Hf6O (P-31c) by SevenNet-0 (machine-learned potential) => formation energy from the elements -0.7 eV per atom
ScBC (P63/mmc), neutral C_i center, 24-atom cell by r2SCAN meta-GGA => density of electronic states g(E) within roughly 0.4 eV on either side of the Fermi level 0.191 states/eV per atom
LiCoF4 (P21/c), (010) face, 7.2 Å film by PBE+U (remark: not the ground state; doubtful) => conduction band minimum below the vacuum level 6.8 eV
β-lithium metagallate, (100) face, 5.4 Å film by PW91 => conduction band minimum below the vacuum level 2.6 eV
bismuth orthotantalate (I41/amd), (110) face, 7.9 Å film by HSE06@PBE => valence band maximum below the vacuum level 8.2 eV
SrGaSiH (P3m1), (11-20) face, 4.2 Å film by SevenNet-l3i5 (machine-learned potential) => γ_surf 0.7 J m-2
ordered Sn0.5Si2.5C (Cm), (010) face, 3.6 Å film by DFT (PBE) => γ_surf 0.8 J m-2
PbSnO2 (P4/nmm), sheet, 1 layer by DFT-LDA => calculated band gap 2.5 eV
ordered ZrGe0.5Si0.5O4 (P-4m2), neutral Ge_Zr center, 24-atom cell, from the pure elements by DFT (PBE) => ΔEf 6.4 eV
LuAgSe2 (P212121), (001) face, 20.1 Å film by DFT (PBEsol) => valence band maximum below the vacuum level 5.8 eV
rock-salt TiN (Fm-3m), (001) surface, 18.9 Å film by r2SCAN meta-GGA => density of electronic states g(E) within roughly 0.2 eV on either side of the Fermi level 0.395 states/eV per atom
ordered PtSe1.25Te0.75 (P3m1), neutral Pt_Te center (site 2 of 3), 36-atom cell, from the pure elements by PBE+D3(BJ) => ΔEf 1.2 eV
orthorhombic platinum monosilicide (Pnma), (100) face, 8.4 Å film by DFT (PBE) => vacuum work function 5.0 eV [measured: PtSi (Pnma): work function = 4.97 eV]
B-ditantalum pentoxide (C2/c), (001) face, 13.4 Å film by DFT (PBEsol) => conduction band minimum below the vacuum level 5.8 eV [measured: Ta2O5 (phase not stated): electron affinity = 3.3 eV]
LaIrP (I41md), (110) face, 5.8 Å film by r2SCAN meta-GGA (remark: doubtful: it includes the strain energy of another functional's geometry) => γ_surf 1.1 J m-2
copper aluminium ditelluride (R3m), neutral Cu_i center, 28-atom cell by DFT (PBEsol) => density of electronic states g(E) within roughly 0.4 eV on either side of the Fermi level 0.159 states/eV per atom